We ran LAK ΔSCF on r2SCAN geometries on an O atom (of a hydroxyl; neighbours Zn at 1.97 Å (which has 4 O), Zn at 2.05 Å (4 O), In at 2.23 Å (6 O); H at 0.988 Å; 0.99 Å from the defect) at interstitial H (charge +1; as a hydroxyl; nearest metals In at 2.3 Å, Zn at 2.4 Å, Zn at 2.4 Å, Ga at 2.7 Å and In at 2.8 Å) in a-InGaZnO4 obtained at a quenching rate of 3 K ps⁻¹ (remark: a learned potential made the glass; includes a lasting rearrangement of the glass; without the cell's charged background, about 0.2 eV higher per unit of positive charge) and found that its E_B(O 1s) − ⟨E_B(O 1s, defect-free film)⟩ is 1.34 eV.